We ran DFT (PBEsol) on an intermetallic Mg₆AuZn(1 0 0) slab in I4/mmm (t_film = 4.6 Å) and found that its E_vac − EF is 3.89 eV.

When an ordered Ga₀.₂Al₀.₈As₀.₄Sb₀.₆(1 0 0) slab in I4̄m2 (t_film = 6.3 Å) is calculated with DFT-LDA (remark: doubtful: it includes the strain energy of another functional's geometry), the surface energy γ is 0.77 J m⁻².

When intermetallic Co₃Pd₂ in P6̄m2 is calculated with HSE06 hybrid DFT (remark: doubtful: it includes the strain energy of another functional's geometry), the E_form is -0.07 eV atom⁻¹.

We ran HSE06 hybrid DFT on Ir₂Si (iridium silicide) in Fm3̄m (remark: doubtful: it includes the strain energy of another functional's geometry) and found that its E_form is -0.59 eV atom⁻¹.

We ran r2SCAN+D3(BJ) on an Al-for-B substitution (site 1 of 2) in BS₂ in P2₁/c (1 out of 16) and found that its computed maximum gap around the Fermi energy is 2.424 eV and its computed E_LUMO − E_HOMO is 2.424 eV.

When HfGeO4 in C2/c is calculated with HSE06 hybrid DFT, the computed maximum gap around the Fermi energy is 6.188 eV and the computed E_LUMO − E_HOMO is 6.188 eV.

We ran DFT (PBEsol) on ordered HgS₀.₄Se₀.₄Te₀.₂ in I4̄m2 and found that its E_form is -0.16 eV atom⁻¹.

When intermetallic Ta₆CoSn₂ in P31m is calculated with SG4, the DOS within ~0.4 eV of EF is 0.654 states/eV per atom.

We ran PET-OMAD-S (machine-learned potential) on a (1 0 0)-oriented surface of Rh₂Si (rhodium silicide) in Pnma (t_film = 10.7 Å) and found that its surface energy γ is 2.50 J m⁻².

When a (0001)-oriented surface of CuZnAs (copper zinc arsenide) in P3̄m1 (t_film = 21.6 Å) is calculated with DFT (PBEsol), the surface energy γ is 0.57 J m⁻².

When a Ga-for-Sn substitution in ordered LiSn₀.₅Ge₀.₅S₂ in Cm (1 out of 4) is calculated with WC (remark: doubtful: it includes the strain energy of another functional's geometry), the substitution energy is 0.78 eV.

When a neutral Ti-site vacancy (site 2 of 2) in Ti₃CrN₄ (titanium chromium nitride) in Pmmm (32 atoms per supercell) is calculated with v2-sregTM, the DOS within ~0.4 eV of EF is 0.370 states/eV per atom, the near-EF spin polarization is -12.49 %, the total spin moment per cell is 8.587 μ_B and the maximum local spin moment is 2.365 μ_B.

We ran HISS on a (0 1 0)-oriented surface of BeZnS₂ (beryllium zinc sulfide) in Cm (t_film = 5.4 Å) (remark: doubtful: it includes the strain energy of another functional's geometry) and found that its surface energy γ is 0.61 J m⁻².

We ran r2SCAN meta-GGA on substitutional Au in A7 Sb (Au doping level: 3.12%) and found that its lattice constant a is 4.298 angstrom, its lattice constant c is 11.57 angstrom, its avg. dopant–NN distance (6 neighbors) is 2.982 angstrom and its relative change in volume per atom is -2.328 %.

When a neutral Zn interstitial in Cd3Zn5S4Se4 in P3m1 (48-atom cell, from the pure elements) is calculated with PET-OMat-S (machine-learned potential), the E_form is 1.65 eV.

We ran HSE06 hybrid DFT on Na₂ZnPH in P2₁/m and found that its computed smallest direct gap is 2.465 eV.

We ran r2SCAN meta-GGA on a Mg-for-W substitution in WP₂ (tungsten phosphide) in Cmc2₁ (1 out of 12) and found that its DOS within ~0.4 eV of EF is 0.207 states/eV per atom.

When a Mo-for-Mn substitution in Y₂MnPt₃Si₄ (yttrium manganese platinum silicide) in P4̄m2 (1 out of 4) is calculated with r2SCAN meta-GGA (remark: doubtful: the cells may be in different spin or electronic states, so their differences needn't come from the stated change), the substitution energy is -2.54 eV.

When MnFeSi₄ (manganese iron silicide) in P4/mmm is calculated with PBEsol+DMFT, the maximum dynamically screened moment of a d shell in the paramagnetic state is 0.451 μ_B and the highest instantaneous on-site magnetic moment of the d electrons is 1.802 μ_B.

We ran DFT-LDA on a half-Heusler NaCdAs(1 1 0) slab (t_film = 13.8 Å) (remark: doubtful: the gap is so narrow that the bands may be crossed or inverted) and found that its computed smallest direct gap is 0.140 eV.

When a neutral Ga antisite on the Zn site (4-fold site) in Ca₂Zn₃Ga₄Si (calcium zinc gallium silicide) in P4̄m2 (30 atoms per supercell) is calculated with r2SCAN meta-GGA, the DOS within ~0.4 eV of EF is 0.224 states/eV per atom.

When a (1 0 0)-oriented surface of LaRuCoB₂ (lanthanum ruthenium cobalt boride) in I4̄m2 (t_film = 5.6 Å) is calculated with r2SCAN meta-GGA, the DOS within ~0.2 eV of EF is 0.569 states/eV per atom.

We ran r2SCAN+D3(BJ)-ATM on an Al-for-Zn substitution in Ti₄ZnN₃ (titanium zinc nitride) in P6₃/mmc (Al doping level: 12.5%) and found that its DOS within ~0.4 eV of EF is 0.427 states/eV per atom.

We ran DFT-LDA on intermetallic Sc₅Ru₄Au in P4/mmm (remark: doubtful: it includes the strain energy of another functional's geometry) and found that its E_form is -0.66 eV atom⁻¹.